{"formula": "Si4O5N2 on Si(001)", "case": "Si atom (bonded to 1 O at 1.62 Å, 1 N at 1.84 Å and 2 Si at 2.36 to 2.41 Å; 2.3 Å from the defect's centre; 0.7 Å into the Si from the interface) at interstitial H (charge +1; at the interface) in a stack", "xc": "HSE06 ΔSCF", "remark": "atoms' shifts narrowly missed their lab check; one small model of the interface; the frozen core made Si's shifts 12% too large in test molecules", "Si 2p BE shift vs. the same atom without the defect [eV]": 0.82}
{"formula": "c-boron nitride", "case": "P interstitial", "xc": "DD-RSH-CAM", "dNN(P–N) at q = -1 [Å]": 1.52}
{"formula": "the gas-phase addition WOCl4 + SiH4 → W(SiH3)(OH)Cl4", "xc": "CCSD(T)//ωB97X-D3(BJ)", "remark": "not checked against measurements; a species has a lower, rearranged form", "enthalpy of reaction at 298 K [kJ/mol]": 80.7}
{"formula": "H-occupied O vacancy in amorphous In-Zn oxide with In:Zn = 1:3", "case": "average over sites", "xc": "r2SCAN meta-GGA", "remark": "a learned potential made the glass; not checked against measurements; only 10 of 21 sites gave a value; in r2SCAN it would probably ionise first at some sites", "minimum single-hop migration barrier of H among metal sites, q = +1 [eV]": 1.31}
{"formula": "Ce-substituted Pca2₁ ZrO2, 25% of cation sites", "case": "stress-free, Zr24Ce8O64 SQS supercell, one configuration", "xc": "HSE06 hybrid DFT", "remark": "not checked against measurements; the polar phase is strongly distorted", "a [Å]": 5.331, "b-axis lattice constant [Å]": 5.161, "unit-cell dimension along the c axis [Å]": 5.184}
{"formula": "indium gallium oxide (amorphous, 3 In per 1 Ga)", "case": "In atom (bonded to 6 O; 3.91 Å from the defect) at an O vacancy holding two H (charge +2; as one H on metal and a hydroxyl; the missing O was bonded to 1 In and 2 Ga; nearest metals Ga at 1.7 Å, Ga at 2.2 Å, In at 2.4 Å, In at 3.2 Å and Ga at 3.4 Å)", "xc": "r2SCAN meta-GGA", "remark": "such values missed their lab check, which had only other elements; a learned potential made the glass; includes a lasting rearrangement of the glass", "¹¹⁵In NMR quadrupolar coupling parameter C_Q [MHz]": -175, "quadrupole asymmetry parameter η": 0.75}
{"formula": "monoclinic hafnium oxide", "sg": "P2_1/c, monoclinic", "case": "vacancy–Al complex (V_O–Al_Hf), most stable configuration of each charge state", "xc": "HSE06 hybrid DFT", "remark": "not checked against measurements", "lowest principal value of the elastic dipole tensor for q = +1, EF = E_VBM (positive = expansive) [eV]": -13.1, "intermediate principal value of the force dipole tensor (elastic dipole, positive for dilation of the crystal) in the +1 charge state, EF at the valence band top [eV]": -5.7, "most positive principal value of the elastic dipole tensor for charge state +1, Fermi level pinned at the VBM (positive for an expansive defect) [eV]": 0.6}
{"formula": "aqueous cleavage of the Si-Si bond of SiH(OH)-SiH2 in the ring SiH(OH)(SiH2)4 (a cluster model of amorphous silicon) by HF2⁻", "case": "plus 3 explicit H2O, etchant conc. 1 M, proceeding associatively", "xc": "PBE0-D3(BJ)/SMD//B3LYP-D4", "remark": "this method missed its lab check", "Gibbs free energy of activation ΔG‡ at 25 °C for the greatest climb from the reactants or any previously reached minimum [kJ/mol]": 54.4, "decadic logarithm of the Eyring–Polanyi rate per bond in s⁻¹ at 25 °C with etchant at 1 mol dm⁻³": 3.3}
{"formula": "AlH3I_ad → AlH3_ad + I_ad on Al-terminated γ-TiAl (110)", "xc": "harmonic transition-state theory on rev-vdW-DF2", "remark": "this method missed its lab check on barriers", "common logarithm of the rate constant of the back reaction in s⁻¹ per site, at 300 °C and unit coverages": 11.8}
{"formula": "intermediate of the gas-phase ligand exchange Ir(acac)(cod) + BH3 → IrH(cod) + BH2OC(CH3)(CHC(CH3)(O))", "case": "singlet, with both the old and the new bonds; acac: acetylacetonate, cod: 1,5-cyclooctadiene", "xc": "ωB97M-V//ωB97X-D3(BJ)", "remark": "not checked against measurements", "ΔH(298 K) relative to separated reactants [kJ/mol]": -87.5}
{"formula": "polar orthorhombic HfO2 (space group 29) with cation-site La at 6.25% and compensating O vacancies on 1.56% of the O sublattice", "case": "(111) film, -1% biaxial strain, Hf30La2O63 SQS cell, single domain, axis 1 = long axis, axis 3 ∥ P (fluorite reference)", "xc": "GGA-PBEsol", "remark": "not checked against measurements", "elastic constant C11 [GPa]": 375, "elastic constant C22 [GPa]": 366, "elastic constant C33 [GPa]": 369, "elastic constant C23 [GPa]": 129, "elastic constant C13 [GPa]": 123, "elastic constant C12 [GPa]": 151}
{"formula": "α-quartz silica", "sg": "P3_221, trigonal", "case": "O–C complex (O_i–C_Si), charge +1, spin 1/2, about C1 symmetry, nucleus: Si with 4 O at 1.61 Å, 3.2 Å from the atom with the most spin", "xc": "PBEsol on HSE06 geometries", "remark": "the isotropic part lacks core polarization", "Si-29 contact hyperfine constant [MHz]": 0.55, "anisotropic ²⁹Si hyperfine constant b (A∥ = a + 2b) [MHz]": -0.33}
{"formula": "amorphous In-Ga-Zn oxide (In:Ga:Zn = 10:1:1)", "case": "In atom (bonded to 6 O; 3.27 Å from the defect) at interstitial H (charge +1; as a hydroxyl; nearest metals In at 2.6 Å, In at 2.7 Å, In at 2.7 Å, Ga at 2.9 Å and In at 3.0 Å)", "xc": "r2SCAN meta-GGA", "remark": "not checked against measurements; a learned potential made the glass; without the cell's charged background, about 0.2 eV higher per unit of positive charge; with the core hole its sign may differ", "In 1s BE shift (initial state only) vs. mean In BE of the defect-free film [eV]": -0.07, "In 1s binding energy shift in the initial-state approximation, relative to the same atom without the defect [eV]": 0.07}
{"formula": "an isolated pair of neutral Cs and Os atoms", "case": "lowest electronic state found", "xc": "scalar-relativistic r2SCAN", "energy of the next electron configuration found above the lowest at 1.2 Å separation [eV]": 0.77, "energy of the next electron configuration found above the lowest at 1.4 Å separation [eV]": 0.81, "energy of the next electron configuration found above the lowest at 1.5 Å separation [eV]": 0.17, "energy of the next electron configuration found above the lowest at 1.6 Å separation [eV]": 0.32, "energy of the next electron configuration found above the lowest at 2 Å separation [eV]": 0.78, "energy of the next electron configuration found above the lowest at 2.2 Å separation [eV]": 0.06}
{"formula": "layered hexagonal (held flat) Al0.75Sc0.25N with B on 8.33% of the cation sites", "case": "stress-free, one quasi-random Al32Sc12B4N48 cell", "xc": "r2SCAN+rVV10", "effective coordination number (ECN) of N": 3.6, "average bond length of N [Å]": 1.879}
{"formula": "amorphous silicon oxycarbide with 9% C and no H (modelled as Si42C10O64)", "case": "one H2O molecule, at one cell's bottleneck, in a ring of 14 Si, 2 C and 12 O atoms, centred 2.95 Å from the nearest atom of the undisturbed glass, closest contact H to O 2.17 Å", "xc": "r2SCAN on r2SCAN+rVV10 geometries", "remark": "not checked against measurements; the glass is a bond-switching model; for the intact gas, which may also react with the glass", "bottleneck energy of the easiest permeation path through the glass, relative to the permeant in vacuum [eV]": -0.15, "activation energy for diffusion, from the most stable site to the top of the easiest path through the glass [eV]": 0.29}
{"formula": "pristine Ru(0001)", "case": "surface Ru atom (bonded to 9 Ru, and to C and Ga of the adsorbate; 0.1 Å above the adsorbate-free surface's top heavy atom; one of 3 alike) beside intact adsorbed GaMe3, adsorbed at an areal density of 0.99/nm²", "xc": "RPBE ΔSCF on r2SCAN+rVV10 geometries", "remark": "its lab check passed, but had no case like this; at best metastable, as a reacted form is lower", "Ru 3d5/2 binding energy (referenced to the Fermi level, calibrated to one measured line) [eV]": 279.71, "XPS chemical shift of Ru 3d5/2 from the substrate component [eV]": -0.28}
{"formula": "a-TiO2 slab with 4.1 surface OH per nm²", "case": "MoCl5 adsorbed on a full inhibitor layer of trimethoxy(propyl)silane (bound by Si(nPr)(OMe)3 + H* → SiC5H13O2* + CH4O; 2.0 per nm²), 1.46 nm² supercell", "xc": "transition-state theory on optB88-vdW//r2SCAN+rVV10", "remark": "not checked against measurements; one patch of a glass that a learned potential made; with estimated vibrations", "Arrhenius activation energy of molecular desorption at 400 °C [eV]": 0.83, "decadic logarithm of the molecular desorption rate constant in s⁻¹ at 250 °C": 8.6, "decadic logarithm of the molecular desorption rate constant in s⁻¹ at 400 °C": 10.4, "decadic logarithm of the molecular desorption rate constant in s⁻¹ at 550 °C": 11.5}
{"formula": "gas-phase dissociative electron attachment e⁻ + nBuNH2 → nBu⁻ + NH2", "case": "parent molecule: butylamine", "xc": "CCSD(T)//ωB97X-D3(BJ)", "remark": "not checked against measurements", "thermodynamic threshold energy at 0 K [eV]": 3.57}
{"formula": "w-AlN(0001) parallel-plate capacitor (CoSi2(110) plates, shorted, V = 0)", "case": "single-domain ferroelectric 8 cation planes thick, misfit taken up by straining fluorite-type CoSi2, abrupt interfaces", "xc": "LDA on r2SCAN+rVV10 geometries", "remark": "the same calculation in HSE06 missed its lab check", "electron injection barrier at the electrode from which the polarization points away [eV]": 1.46, "electron SBH at the interface on the head side of the polarization vector [eV]": 2.46, "Φp (P pointing away from the interface) [eV]": 2.89, "Φp (P pointing toward the interface) [eV]": 1.89}
{"formula": "zinc-blende SiGe", "sg": "F-43m", "case": "Sn on Ge's site next to interstitial H, an ordered alloy, charge -1, C3v symmetry, local vibrational mode: the 2nd highest of 4, a bend or wag of H across its bond to Si, 2-fold degenerate", "xc": "r2SCAN meta-GGA", "remark": "the cell may be too small", "harmonic frequency shift on replacing the defect's hydrogen with deuterium [cm-1]": -224.9, "harmonic H/D frequency ratio with the defect's H replaced by D": 1.396}
{"formula": "self-trapped holes (a peroxide at charge +2) in amorphous In-Ga-Zn oxide (In:Ga:Zn = 2:1:1)", "xc": "HSE06 hybrid DFT", "remark": "a learned potential made the glass; not checked against measurements, and a related check on crystals missed", "standard deviation of the transition level ε(+2/0) over sites at the valence band maximum [eV]": 0.16, "standard deviation of the (+2/0) charge transition level above the VBM, across sites at the top of the valence band [eV]": 0.10}
{"formula": "TaCl5 adsorbed on N-terminated ε-TaN(10-11)", "xc": "RPBE//rev-vdW-DF2", "remark": "the same calculation in rev-vdW-DF2 missed its lab check on binding energies", "ΔG_ads (harmonic approximation, 200 °C, 10 Pa) [eV]": -0.83, "ΔG_ads (harmonic approximation, 300 °C, 10 Pa) [eV]": -0.55, "ΔG_ads (harmonic approximation, 400 °C, 10 Pa) [eV]": -0.28}
{"formula": "a free-standing (112) film of 8 cation layers cut from tetragonal (P42/nmc) ZrO2", "case": "indexed on a 3.6 × 3.6 × 5.2 Å cell, with 4 H2O taken up on each face per 37 Å² cell", "xc": "r2SCAN on r2SCAN+rVV10 geometries", "remark": "the same calculation in r2SCAN+rVV10 missed its lab check; it may have no barrier to the lower form; only metastable", "E_surf (mean of both faces, relative to the crystal and free H2O at 0 K) [J/m²]": -0.61, "E_ads per H2O on the clean slab (negative if exothermic) [eV]": -1.340}